First-principles data

[r²SCAN] NiSi [#62], freestanding (001) thin film (t = 0.84 nm), 12 atomic layers, both faces Si-terminated and cut 0.59 Å above the next Ni layer, with 5.9 F atoms/nm² adsorbed in an ordered layer on the top face (remark: this method missed its lab check on elements' work functions): (Φ_top + Φ_bottom)/2 = 5.15 eV
[ωB97M(2)//PBE0-D3(BJ)] gas-phase reaction ZrCl3(OMe) → ZrHCl3 + HCHO (remark: not checked against measurements; the saddle lies below the separated products): ΔH‡ (298 K), one step = 252.9 kJ mol⁻¹
[harmonic transition-state theory on r2SCAN+rVV10//rev-vdW-DF2] C2H6* dissociation to 2 CH3* on the Si/Ti termination of Ti5Si3(0001) (remark: the same calculation in rev-vdW-DF2 missed its lab check on barriers; run without spin, with rev-vdW-DF2's change with spin added; the program warned about an electronic state): log10 kf(200 °C) in s⁻¹ = -5.4, log10 kf(300 °C) in s⁻¹ = -2.2, log10 kf(400 °C) in s⁻¹ = 0.0, log10 kb (s⁻¹ per site, unit coverages) at 300 °C = -19.0, log₁₀ of the surface reaction probability per collision from the gas phase at 300 °C = -13.8
[r2SCAN with a full core hole] a-Ga2O3, O atom (of a hydroxyl; neighbours Ga at 1.88 Å (which has 4 O), Ga at 1.99 Å (5 O); H at 0.983 Å; 0.98 Å from the defect) at interstitial H (charge +1; as a hydroxyl; nearest metals Ga at 2.4 Å, Ga at 2.5 Å, Ga at 2.7 Å, Ga at 3.1 Å and Ga at 3.3 Å), 1 eV broadening, energy scale calibrated to ZnO's measured peak (remark: not checked against measurements; a learned potential made the glass; includes a lasting rearrangement of the glass): σ_peak (O K-edge absorption, 1st of 3 peaks) = 1.55 Mb, oxygen K-edge photoabsorption cross section at peak 2 of 3 = 1.02 Mb, O K-edge XANES peak cross-section (peak 3 of 3) = 0.85 Mb
[HSE] O vacancy in the vicinity of the a-In3GaZn2O8/a-HfO2 interface, 0.7 Å into the amorphous In3GaZn2O8 from interface 2, at a site bonded to 1 Hf + 3 In (remark: one site in one model; a metastable level; the glass itself may hold the carrier; this method missed its lab check; includes rebonding): vertical transition level relative to the a-In3GaZn2O8 valence band maximum, q = +1 → 0 = 3.14 eV, Franck-Condon relaxation energy in charge state 0 after the vertical transition from +1 = 1.03 eV, vertical transition level relative to the a-In3GaZn2O8 valence band maximum, q = 0 → +1 = 0.91 eV, Franck-Condon relaxation energy in charge state +1 after the vertical transition from 0 = 1.19 eV, ΔQ (+1/0) = 5.8 amu^½ Å
[GGA-PBEsol] antipolar Pbca-HfO2 with 3.12% of the host cations replaced by barium and 1.56% of the oxygen sites left vacant to compensate, clamped to the polar phase's (111) plane at +2% biaxial strain, in its own lowest orientation, one quasi-random Hf31BaO63 cell (remark: not checked against measurements): ΔE vs. polar Pca21 film = -6.4 meV per formula unit
[r2SCAN+rVV10] SF6 adsorbed on bare RuAl(110), coverage 1.00 per nm², intact (remark: at best metastable, as a reacted form is lower in r2SCAN+rVV10): total Bader charge summed over the adsorbate atoms, net of nuclear charge = -0.07 e, work function shift upon adsorption = -0.17 eV
[r2SCAN+rVV10] slab model of the orthorhombic Pca21 Hf0.5Zr0.5O2 (111) surface (free-standing, 5 cation layers), polar axis c, Hf and Zr in alternate planes, with 5 H2O taken up on each face per 45 Å² cell (remark: not checked against measurements; some molecules are loosely bound and turn easily; sensitive to the arrangement of H): vacuum level on the side the polarization points toward minus that on the opposite side = -2.61 eV, ionisation energy change ΔIE from the bare film (bulk band-edge reference, two-face average) = -1.41 eV
[LAK on r2SCAN geometries] amorphous oxide of In and Ga in the atomic ratio 3:1, O atom (bonded to 3 In and 1 Ga at 1.86 to 2.25 Å), defect-free, quenched sample 4 (remark: such values missed their lab check; a learned potential made the glass): ¹⁷O quadrupolar coupling constant C_Q = 2.74 MHz
[LDA] polar o-HfO2 with 6.25% of the cations replaced by Ce, (001) film at -2% biaxial strain, one quasi-random Hf30Ce2O64 cell, uniform polarization reversal with oxygen crossing the cation planes, through Pbcm (remark: the same calculation in r2SCAN+rVV10 missed its lab check; real films switch at far lower fields): forward intrinsic coercive field (maximum-slope estimate from the switching path) = 21.5 MV/cm, backward intrinsic coercive field (maximum-slope estimate from the switching path) = 21.4 MV/cm
[r2SCAN+rVV10] anatase TiO2, (001) film strained 50% of the way to the lattice of LaNiO3, space group I41/amd, the ideal anatase cell's axes a ≤ b (remark: not checked against measurements): unit-cell dimension a = 3.790 Å, b-axis length = 3.790 Å, unit-cell edge length c = 9.472 Å, volume per f.u. = 34.02 Å3
[PBEsol on HSE06 geometries] Al2O3 on Al0.25Ga0.75N(0001), N vacancy (charge +3; 1.5 Å into the Al0.25Ga0.75N from the interface at the Ga face (0001) of Al0.25Ga0.75N; nearest its centre are O at 0.1 Å, Ga at 1.9 Å and Al at 2.0 Å) in a stack (remark: atoms' shifts narrowly missed their lab check; one small model of the interface; the glass has partly ordered; includes a wider rearrangement of the stack; atoms move off their sites): defect-induced N 1s BE shift without final-state effects (one atom 3.2 Å from the defect center, higher signed value of the 2 site types there) = 1.37 eV, defect-induced initial-state N 1s core-level shift for one atom 3.3 Å from the defect center = 0.97 eV, defect-induced initial-state O 1s core-level shift for one atom 3.3 Å from the defect center = 0.73 eV, defect-induced initial-state Ga 2p core-level shift for one atom 3.7 Å from the defect center = 0.61 eV